Computed values

We ran r2SCAN on a (001) film of Ba2CoN2 (about 13 Å thick (on the ordered crystal's own axes), with O for the outermost N) (remark: doubtful: the run may have ended in a false, metastable or unconverged electronic or spin state) and found that its work function φ is 1.69 eV.